Calculated properties

Within r²SCAN, tetragonal TiFeNi6 in P4/mmm is found to have a bulk modulus of 213 GPa. Zr7Ta8ReC16 in P-1 was studied in GGA-PBEsol, where its bulk modulus equals 295 GPa. Within r2SCAN+rVV10, Cu2ZnSiSe4 in Pmn21 is found to have a bulk modulus of 74 GPa. orthorhombic La3Pd4Ge4 in Immm was studied in r²SCAN, where its bulk modulus equals 101 GPa.